r2SCAN+rVV10 predicts that the etch step (*Ge)GeF3 + HF(g) + HF(g) → *GeH + GeF4(g) + HF(g) (HF breaking the last Ge-Ge back bond, with a second HF as the proton's relay; once the site has reacted with 2 HF) on Ge(100)-(2×1), with one H on each dimer atom (1.28 nm² cell) (remark: may include the relief of strain in an etched pit; other bonds change too) has a Ge–H distance of the newly created bond at the product geometry of 1.79 Å.